DFT (PBE) run on trigonal ordered Hf₀.₅Ti₀.₅N [P-3m1], (10-10) facet, 8.0 Å slab finished: work function φ = 4.02 eV
DFT (PBEsol) run on tetragonal WGeSi [I4mm], (110) facet, 11.5 Å slab finished: work function φ = 4.41 eV
DFT-LDA run on HfWNi₄, (100) thin film, t_film ≈ 8 Å, surface ∥ parent {001}_tet, Fe replacing the outermost Ni finished: work function φ = 4.14 eV
DFT (PBE) run on monoclinic TiNbGe₂Si₂ [C2], (100) facet, 8.5 Å slab finished: work function φ = 4.21 eV
DFT (PBE) run on hexagonal WN [P6₃mc], (10-10) facet, 5.0 Å slab finished: work function φ = 5.05 eV [measured: WN (phase not stated): work function = 5 eV (capacitor top electrode material)]
PBE+D3(BJ) run on half-Heusler MgCuBi [F-43m], (110) surface, 6.7 Å film finished: work function φ = 4.23 eV
DFT (PBEsol) run on monoclinic InSn [C2/m], (010) facet, 11.5 Å slab finished: work function φ = 3.96 eV
DFT (PBE) run on tetragonal BaNi₂As₂ [I4/mmm], (100) facet, 8.2 Å slab finished: work function φ = 3.52 eV